## gaseous Ni(iPr-dad)2, iPr-dad: 1,4-diisopropyl-1,4-diazabutadiene
r2SCAN-D4//PBE0-D3(BJ) results
energy of the quintet relative to the broken-symmetry singlet: 66.8 kJ/mol